Q: What does PBEsol give for a (10-10)-oriented hexagonal Ni5Ir surface in #189 (thickness t = 11.3 Å)?
A: The mean distance to the nearest neighbour is 2.432 Å, the distance between the film's outermost nuclei is 9.795 Å and the shortest distance between two atoms is 2.398 Å.

Q: What does HSE06+D3 give for a sheet of HgBr2 in P-3m1 (4 layers)?
A: The mean distance to the nearest neighbour is 2.826 Å, the height between the outermost atoms is 22.05 Å and the mean spacing of the layers is 6.308 Å.

Task: estimate the r²SCAN result for a (101)-oriented tetragonal RhFe2Zr3 surface in #123 (thickness t = 12.0 Å).
Answer: mean distance to the nearest neighbour 2.703 Å, distance between the film's outermost nuclei 11.07 Å and shortest distance between two atoms 2.637 Å

Q: What does r²SCAN give for a (100)-oriented orthorhombic PdNb2 surface in #69 (thickness t = 3.6 Å)?
A: The mean distance to the nearest neighbour is 2.682 Å, the distance between the film's outermost nuclei is 1.649 Å and the shortest distance between two atoms is 2.643 Å.